compound; space group; system; theory; result; experiment
Pb2ZrSnO6; Amm2; -1.5% biaxial strain in the (100) plane; GGA-PBEsol; "mh* (harmonic average over directions) 0.579 m0; strain energy per atom 6.340 meV atom⁻¹; mean in-plane stress σ∥ (positive = tensile) -4.723 GPa"; -
rutile nickel(II) fluoride; #136; -; r²SCAN; "mh* (harmonic average over directions) 6.117 m0; largest on-site spin moment 1.704 μ_B"; ordered moment = 2 μB (rutile, for Ni)
HfS3SeZr; #156; -1% axial strain in the [0001] direction; DFT-LDA; mh* (harmonic average over directions) 0.276 m0; -
GeHfMg4O8; #156; -; GGA-PBE; mh* (harmonic average over directions) 3.106 m0; -